r2SCAN meta-GGA gives Sc4TaCo5 [P4/mmm] a number of electrons in occupied 3d states per Sc atom of 2.0, a scandium 3d band centre (filled states only, Fermi level at zero) of -1.75 eV, a number of electrons in occupied 5d states per Ta atom of 4.1, a tantalum 5d band centre (filled states only, Fermi level at zero) of -2.94 eV, a number of electrons in occupied 3d states per Co atom of 7.9 and a cobalt 3d band centre (filled states only, Fermi level at zero) of -1.96 eV. r2SCAN+rVV10 gives La2TeS2 [P-3m1] a number of electrons in occupied 5d states per La atom of 1.8, a number of electrons in occupied 4f states per La atom of 0.2, a centre of gravity of the occupied La 4f states with respect to the top of the valence band of -1.36 eV, a number of electrons in occupied 5s states per Te atom of 1.7, a centre of gravity of the occupied Te 5s states with respect to the top of the valence band of -9.78 eV and a number of electrons in occupied 5p states per Te atom of 4.7.